Simulation summary

At the r2SCAN+SOC level, an AlAu₄(010) slab (Cmmm, No. 65) (9.7 Å film) shows a vacuum work function of 5.03 eV.

According to r²SCAN, an AuNiSn₆(101̄0) slab (R3̄, No. 148) (3.7 Å film) has a vacuum work function of 4.45 eV.

At the r2SCAN+rVV10 level, a CaGaNi₂(101̄0) slab (P6₃/mmc, No. 194) (10.6 Å film) shows a vacuum work function of 3.51 eV.

At the GGA-PBEsol level, a Hf₃Si(111) slab (Pm3̄m, No. 221) (7.3 Å film) shows a vacuum work function of 4.21 eV.

At the GGA-PBEsol level, a (0001) film of Ir3Rh (about 11 Å thick, with Co for the outermost Ir) shows a vacuum work function of 5.01 eV.

At the GGA-PBEsol level, a CMn₂Sc₂Si₂(100) slab (I4/mmm, No. 139) (5.7 Å film) shows a vacuum work function of 4.00 eV.

At the r²SCAN level, an AgPdSn₄(101) slab (P4/mmm, No. 123) (11.4 Å film) shows a vacuum work function of 4.28 eV.

At the HSE06 level, the (010) surface of Ta4W3 (Cm) (6.4 Å film) shows a vacuum work function of 4.10 eV.

At the BLYP level, the (100) surface of NbVC (Pnma) (15.7 Å film) shows a vacuum work function of 3.26 eV.

According to GGA-PBEsol, a (112̄0)-cut slab of CaGe₂ (about 10 Å thick) has a vacuum work function of 3.69 eV.

According to HISS, a Ga₃In₂NiY₃(101̄0) slab (P6̄2m, No. 189) (6.1 Å film) has a vacuum work function of 3.60 eV.

At the HSE06 level, a (110) film of Sr2PdCuAs4 (about 8 Å thick (on the ordered crystal's own axes), with Pt for the outermost Pd) shows a vacuum work function of 3.86 eV.